Computed values

Zn2Cd3Se2Te3 (No. 44), (100) facet, 8.7 Å thin film / LDA / valence band maximum below the vacuum level: 5.45 eV
CdI2-type VBr2 (No. 164), atomically thin sheet, 4 layers thick / HISS (remark: not the ground state) / calculated bandgap: 5.03 eV
La2GeS5 (No. 55) / r²SCAN / calculated E_gap (HOMO-LUMO): 0.000 eV
intermetallic Fe3Co3Ni4 (No. 156), Zn_Co (next to 6 Co, 3 Fe and 3 Ni), with 16.7% zinc / HSE06 / DOS near E_F (about ±0.4 eV): 0.458 states/eV per atom / spin polarization near the Fermi level: -54.42 % / net μ_spin per cell: 33.04 μB / max. atomic spin moment m_s: 3.124 μB